Calculated properties

LDA run on Ag5In3O4 [C2/m, monoclinic] finished: density of states within about 0.4 eV of the Fermi energy = 0.296 states/eV per atom